With HSE06, we obtain for the (Ga_Al–V_N) defect complex in AlN (charge +2, spin 1/2, about Cs symmetry, nucleus: Al with 4 N at 1.87 to 1.92 Å, 6.35 Å from the atom with the most spin, mean of 2 alike) (remark: rough, as it's sensitive to the k-mesh; the isotropic part lacks core polarization) a principal ²⁷Al hyperfine coupling of smallest magnitude of 8.09 MHz, a principal ²⁷Al hyperfine coupling of second-largest magnitude of 8.27 MHz and a ²⁷Al principal hyperfine constant Aii (largest in magnitude) of 9.55 MHz.

With HSE06, we obtain for the (C_Al–C_O) defect complex in alpha-Al₂O₃ (charge 0, spin 1/2, about C1 symmetry, nucleus: Al with 5 O at 1.83 to 1.98 Å and 1 C at 2.23 Å, 2.23 Å from the atom with the most spin) (remark: the isotropic part lacks core polarization) a principal ²⁷Al hyperfine coupling of smallest magnitude of 15.2 MHz, a principal ²⁷Al hyperfine coupling of second-largest magnitude of 15.3 MHz and a ²⁷Al principal hyperfine constant Aii (largest in magnitude) of 29.5 MHz.